Calculated properties

reaction cyclo[C(CH3)N(CH3)SiHN(CH3)]* → SiHN(C(CH3)(NCH3))(CH3)* on Co(0001)
functional: rev-vdW-DF2
remark: DFT didn't follow the whole path
d_TS(N-Si), breaking bond: 2.06 Å
magnitude of the imaginary vibrational wavenumber at the saddle point, slab kept rigid: 93 cm⁻¹
net adsorbate charge at the transition state from Bader analysis: -0.11 e
ΔE_ZPE‡ for the forward reaction: -0.02 eV

reaction SiH3N(CH3)2* → N(CH3)2* + SiH3* on Si-terminated tetragonal MoSi2(112) precovered with 8.1 Cl per nm², supercell area of 1.24 nm²
functional: rev-vdW-DF2
remark: the layer has a lower arrangement that the search missed; the surface itself rearranges; the layer rearranges into a higher form than its reference, and a lower one may exist; may include a further rebuilding of the surface
d_TS(N-Si), breaking bond: 2.36 Å
magnitude of the imaginary vibrational wavenumber at the saddle point, slab kept rigid: 202 cm⁻¹
net adsorbate charge at the transition state from Bader analysis: -0.39 e
ΔE_ZPE‡ for the forward reaction: 0.01 eV